Calculated properties

According to r²SCAN+rVV10, CaPtP2 in Cmcm has a net magnetic moment of 0.0 μB per atom.
According to vdW-DF-cx, PdPtTe2 in R3m, No. 160 has a net magnetic moment of 0.0 μB per atom.
At the r²SCAN level, SrCa3SnS5 in P1 shows a net magnetic moment of 0.0 μB per atom.
According to r²SCAN, KP4Pt3 in P6/mmm, No. 191 has a net magnetic moment of 0.0 μB per atom.